Simulation summary

## Na3HfNbSi3O12 (Cc)
hybrid DFT (HSE06) results
net moment: 0.00 μB per atom

## CuK₂P (Cmcm, orthorhombic)
hybrid DFT (HSE06) results
net moment: 0.00 μB per atom

## AlCuSSe (I2₁2₁2₁, orthorhombic)
B3LYP results
net moment: 0.00 μB per atom

## α-MnMoO4 (C2/m)
hybrid DFT (HSE06) results
net moment: 0.00 μB per atom

## Lu2TeO6 (P42/mnm)
hybrid DFT (HSE06) results
net moment: 0.00 μB per atom

## CaF₈Li₂U (I4̄, tetragonal)
r2SCAN+U results
remark: the magnetic order is undecided
net moment: 0.17 μB per atom

## Sc₃Te₄ (R3m, rhombohedral)
vdW-DF3-opt2 results
net moment: 0.00 μB per atom

## AuLa₂OP₂ (C2/m, monoclinic)
r2SCAN+rVV10 results
net moment: 0.00 μB per atom

## Dy₂O₅V (Pnma, orthorhombic)
r2SCAN+U results
remark: 4f moments left out
net moment: 0.00 μB per atom

## Ag₄InMg (C2/m, monoclinic)
DFT (r2SCAN) results
net moment: 0.00 μB per atom

## chalcopyrite InLiTe₂
hybrid DFT (HSE06) results
net moment: 0.00 μB per atom

## wurtzite-derived N₄WZn₃
r2SCAN+rVV10 results
net moment: 0.00 μB per atom

## Hf6NiGa2 (P-62m)
DFT (r2SCAN) results
net moment: 0.00 μB per atom

## AgAsS (Pnma)
r2SCAN+rVV10 results
net moment: 0.00 μB per atom

## CGa₂Ti₆ (P4/mmm, tetragonal)
DFT (r2SCAN) results
net moment: 0.00 μB per atom

## CdPt3O6 (Cmmm)
hybrid DFT (HSE06) results
net moment: 0.00 μB per atom

## AgAlTe₄Zn₂ (I4̄2m, tetragonal)
HSE06+D3 results
net moment: 0.00 μB per atom

## AgO₈Ta₃ (Ibam, orthorhombic)
DFT (r2SCAN) results
net moment: 0.00 μB per atom

## AuIn5Se4S4 (P-42m)
r2SCAN+rVV10 results
net moment: 0.00 μB per atom

## CaSn2O3 (Pnma)
r2SCAN+rVV10 results
net moment: 0.00 μB per atom

## F₆ORa₄ (P4₂/nmc, tetragonal)
DFT (r2SCAN) results
net moment: 0.00 μB per atom

## Gd6NiTe2 (P-62m)
DFT (r2SCAN) results
net moment: 5.28 μB per atom

## KNd₂S₃ (P6₃/mmc, hexagonal)
DFT (r2SCAN) results
remark: 4f moments left out
net moment: 0.00 μB per atom

## NbO₆ScSr₂ (P2₁/c, monoclinic)
DFT (r2SCAN) results
net moment: 0.00 μB per atom

## Sr3Au2 (R-3)
DFT (r2SCAN) results
net moment: 0.00 μB per atom

## Au₂CuO₄Ru (P2/m, monoclinic)
r2SCAN+U results
net moment: 0.12 μB per atom

## CuGa2AsSe2 (I-4m2)
DFT (r2SCAN) results
net moment: 0.00 μB per atom

## Cu₂Ge₂Y (I4/mmm, tetragonal)
DFT-PBEsol results
net moment: 0.00 μB per atom

## NiPt3Si4 (Pm)
DFT (r2SCAN) results
net moment: 0.00 μB per atom

## CuP₂SbSe₆ (R3̄, rhombohedral)
r2SCAN+rVV10 results
net moment: 0.00 μB per atom

## Cl₆Cs₂Ru (Fm3̄m, cubic)
r2SCAN+rVV10 results
net moment: 0.00 μB per atom

## IrRu₂ (Cmcm, orthorhombic)
DFT (r2SCAN) results
net moment: 0.00 μB per atom